Calculated properties

Calculations on Ga substituting for Ge (Ga$_{Ge}$) in LaTaGe (P4/nmm, no. 129) (1/8 substitution) with r2SCAN yield a unit-cell parameter a of 4.082 Å, a c-axis lattice parameter of 8.484 Å, an average distance from the dopant site to its 8 nearest neighbors of 2.926 Å and a relative change in volume per atom of 0.601 %.